crystal	symmetry	case	theory	result
TaPd2Ni intermetallic	P4/mmm, No. 123	-1.2% equibiaxial strain in (001)	HSE03	V/N 14.1 A^3/atom
Ge3Si2	Imm2, No. 44	-	LDA	ΔHf 0.02 eV per atom